When CaCdBr4 (space group P2/m) (-1.5% uniaxial strain along [001]) is calculated with PBE+D3(BJ) (remark: without LO-TO splitting), the highest phonon wavenumber at q = 0 (without LO–TO splitting) is 223 cm-1.

When Li8PtO6 (space group R-3) (at 2.5 GPa) is calculated with PBEsol, the me* is 3.17 mₑ.